DFT results

formula; case; theory; remark; E(substitutional W) − E(most stable W state there) [eV]
diffusion of W along the coincidence interface between Ir(111) and Ti-terminated TiN(111); 16:13 surface unit cells, twist angle 13.9°, in-plane strain in TiN of 0.8% and 0.8%; DFT (r2SCAN); "this method missed its lab check; an idealized interface"; 0.00